First-principles data

r²SCAN+rVV10 predicts that a neutral S atom on Si's site in 2×1-reconstructed clean Si(001) (cell cross-section 2.36 nm² parallel to the surface) (remark: the reference's carrier lies at the surface, so it depends on that one's depth) has a mean S–host bond length with S in the top atomic layer of 2.34 Å, an average bond distance ⟨r⟩ to the surrounding host atoms for S in the second atomic plane of 2.40 Å and a mean nearest-neighbour S–host distance in the ninth atomic layer of 2.35 Å. r²SCAN+rVV10 gives a neutral S atom on As's site in clean InAs(110) (1.57 nm² cell) a mean S–host bond length with S in the top atomic layer of 2.58 Å, an average bond distance ⟨r⟩ to the surrounding host atoms for S in the second atomic plane of 2.65 Å, a d_mean of the S–host bonds, S in the 3rd atomic layer of 2.67 Å, an average S bond length to host neighbours, 4th atomic layer of 2.65 Å and an average bond length between a S atom in the sixth atomic layer and its host neighbors of 2.66 Å.